Calculated properties

LiVPO5 (space group Pnma)
functional: HSE03
theoretical band gap: 2.57 eV

delafossite CuAlO2 (space group R-3m), under uniaxial strain of +1% in the [0001] direction
functional: mTASK
effective mass of electrons: 0.71 m0

AuIn2 (space group Pnma)
functional: r²SCAN
maximum first-shell bond length around indium: 3.612 Å

Cs4TiVF10 (space group C2/m)
functional: HSE06
net spin moment: 0.19 Bohr magnetons per atom

Tl5Br4I (space group C2/m), +3% biaxial strain in the (001) plane
functional: r²SCAN
cell length a: 16.28 Å
b: 4.927 Å
c: 11.11 Å
density ρ: 6.227 g/cm3
mean nearest-neighbour (NN) spacing: 3.357 Å
shortest Tl–neighbor distance in the first coordination shell: 3.326 Å

RhCo2Ni2Al5 (space group P4/mmm)
functional: HISS
atomic volume: 11.6 Å³ per atom

MgCd2ZnTe4 (space group P-42m)
functional: HSEsol
atomic volume: 32.1 Å³ per atom

C6H2B2Cl2Te4 (space group P-1), at a pressure of 2 GPa
functional: optB88-vdW
harmonic mean of the directional hole effective masses: 1.075 m0